DFT results

1. SiTeS (I2₁2₁2₁): DFT-LDA (remark: doubtful: it includes the strain energy of another functional's geometry) formation energy referenced to the I4̄2d phases of SiS₂ and SiTe₂ 33.96 meV/atom